When SiH4 adsorbed on fluorinated wurtzite ZnO(0001), with 5.6 bridging F per nm² (coverage 0.92 per nm², intact) is calculated with r²SCAN+rVV10 (remark: the slab has an unscreened polarization field; a bond of the surface opens), the shortest bond from adsorbate H to surface Zn is 1.78 Å, the shortest bond from adsorbate Si to surface F is 1.71 Å and the largest change in Si-H bond length on adsorption is 0.118 Å.